Simulation summary

Calculations on C2H2N10Rb2 [P21/c] with r2SCAN+rVV10 yield a bulk over shear modulus of 2.33, a longitudinal sound speed of 3.66 km/s, a transverse sound speed of 1.91 km/s, a mean sound speed of 2.14 km/s, a Debye temperature of 274 K and a minimum lattice thermal conductivity of 0.77 W/(m K). With r2SCAN+U, we obtain for Ba8Fe8O21 [P1] a bulk over shear modulus of 2.00, a longitudinal sound speed of 5.39 km/s, a transverse sound speed of 2.95 km/s, a mean sound speed of 3.29 km/s, a Debye temperature of 403 K and a minimum lattice thermal conductivity of 1.1 W/(m K). Calculations on Ba(OH)Br [Pnma] with r2SCAN yield a bulk over shear modulus of 2.24, a longitudinal sound speed of 3.00 km/s, a transverse sound speed of 1.58 km/s, a mean sound speed of 1.77 km/s, a Debye temperature of 188 K and a minimum lattice thermal conductivity of 0.44 W/(m K). With r2SCAN+rVV10, we obtain for Bi3SbSe6 [P21/m] a bulk over shear modulus of 2.95, a longitudinal sound speed of 2.54 km/s, a transverse sound speed of 1.23 km/s, a mean sound speed of 1.38 km/s, a Debye temperature of 134 K and a minimum lattice thermal conductivity of 0.29 W/(m K).